yttrium amide (Y(NH2)3) (space group P21/c) by hybrid DFT (HSE06) => calculated smallest direct gap 4.07 eV
NaSbI4 (space group C2/m) by hybrid DFT (HSE06) => calculated smallest direct gap 2.13 eV, bandgap calculated with spin–orbit coupling (SOC) 1.71 eV
KVW3O12 (space group P1) by hybrid DFT (HSE06) => calculated smallest direct gap 4.05 eV
VSbO4 (space group Pmn21) by DFT (PBEsol) => calculated smallest direct gap 2.50 eV
Ba3HfO5 (space group Pmm2) by hybrid DFT (HSE06) => calculated smallest direct gap 4.21 eV
RbTiF5 (space group Pmma) by hybrid DFT (HSE06) => calculated smallest direct gap 6.37 eV
CuGe2O3(PO4) (space group R3) by hybrid DFT (HSE06) => calculated smallest direct gap 2.76 eV
Zn3In2O6 (space group R3m) by DFT (r2SCAN) => calculated smallest direct gap 1.08 eV; vs measured: Zn3In2O6 (lamellar, wurtzite-type ZnO slabs interspersed with InO3 lamella, R-3m): band gap 2.6 eV